Simulation summary

[r2SCAN+SOC] Hg3 Mg2 Pb1 Se3 Te3 (Cm): theoretical electronic band gap = 0.60 eV
[r2SCAN+rVV10] In4N2PAs (I-4), +1.5% biaxial strain in the (001) plane: energy relative to the unstrained structure = 2.649 meV per atom, mean in-plane normal stress in the tension-positive convention = 1.426 GPa
[HSE06] GePb2C2Sn (P3m1): heat of formation = 1.04 eV per atom
[PBEsol] In2AlPAs2 (Cm): volume = 25.4 Å³/atom